Calculated properties

According to DFT (r2SCAN), Sn3GeSi10 (space group R3m) has a heat of formation of 0.12 eV per atom.
At the DFT (LDA) level, V6PtGa (space group Pm-3) shows a heat of formation of -0.34 eV per atom.